First-principles data

Q: What does r2SCAN give for an Ag_{Au} center (next to 6 Au and 6 Pd) in Pd₂Au₇ in P-31m, no. 162 (substituted fraction x = 1/21)?
A: The lattice constant a is 5.010 angstrom, the cell parameter along the c axis is 6.994 angstrom, the average distance from the dopant site to its 12 nearest neighbors is 2.868 angstrom and the relative change in mean atomic volume is -0.046 %.

Q: What does r2SCAN give for PtAuAl₄ in P4/mmm, no. 123?
A: The lattice constant a is 4.207 angstrom and the cell parameter along the c axis is 5.973 angstrom.

Task: estimate the r2SCAN result for a Sb_{Se} center (4-fold site) in Ag₂SiSe₃ in P2₁/c, no. 14 (substituted fraction x = 1/12).
Answer: lattice constant a 6.925 angstrom, length of lattice vector b 6.961 angstrom, cell parameter along the c axis 14.05 angstrom, mean distance between the dopant and the closest atom 2.529 angstrom and relative change in mean atomic volume 1.960 %

Task: estimate the r2SCAN result for a Mn_{Sc} center (6-fold site) in Sc₃Cu₄Ge₄ in C2/m, no. 12 (substituted fraction x = 1/9).
Answer: lattice constant a 7.633 angstrom, length of lattice vector b 13.22 angstrom, cell parameter along the c axis 4.011 angstrom, average distance from the dopant site to its 6 nearest neighbors 2.805 angstrom and relative change in mean atomic volume -0.494 %